| Compound | Space group | System | Functional | Result |
|---|---|---|---|---|
| tetragonal NiCsO2 | I-42d, No. 122 | element: Ni | PBEsol+U+V | average linear-response Hubbard U 8.05 eV; mean linear-response V (metal–ligand) 1.84 eV; PBEsol+U+V d-orbital weight at the VBM 9 % |
| cubic NiHgRb2F6 | Fm-3m, No. 225 | element: Ni | PBEsol+U+V | average linear-response Hubbard U 8.72 eV; mean linear-response V (metal–ligand) 1.59 eV; PBEsol+U+V d-orbital weight at the VBM 10 % |
| zinc blende manganous sulfide | - | element: Mn | PBEsol+U+V | average linear-response Hubbard U 6.08 eV; mean linear-response V (metal–ligand) 0.39 eV; PBEsol+U+V d-orbital weight at the VBM 19 % |
| cubic MoTaBa2O6 | Fm-3m, No. 225 | element: Mo | PBEsol+U+V | average linear-response Hubbard U 4.70 eV; mean linear-response V (metal–ligand) 1.24 eV |